DFT results

When near-interfacial V_O defect containing 2 added H atoms, m-HfO2(001) on a-SiO2 (m-HfO2 side of interface 2, defect-interface separation 0.5 Å) is calculated with r2SCAN (remark: one site in one model; a metastable level in HSE06; a nearby site is lower; a lower state of another sort isn't counted; the same calculation in HSE06 missed its lab check), the E(+2/+1) − E_v, m-HfO2 is 3.30 eV.